crystal & space group & case & method & remark & Fermi-level DOS normalized per conductor atom [states/(eV atom)] \\
\hline
cobalt (Co) & P6$_3$/mmc & unsupported 0.79-nm-thick nanosheet with (0001) faces, made, 4 atomic layers, with 9.6 N atoms/nm² adsorbed in an ordered layer on the top face & r²SCAN on rescaled PBEsol geometries & a lower magnetic state may have been missed & 0.746 \\